First-principles data

According to r²SCAN+U, scaled to measurement, Ca2AlF7 in Pnma has a r²SCAN+U emission energy E_em of Mn²⁺ of 2.31 eV. According to r²SCAN, V5Si4 in P41212 has a max. atomic moment of 0.94 μ_B, a magnetisation μ_0M of 0.19 T, an unsigned degree of spin polarisation at E_F of 28 % and an energetic preference for ferromagnetism over the lowest-lying alternative ordering of 8 meV per magnetic atom.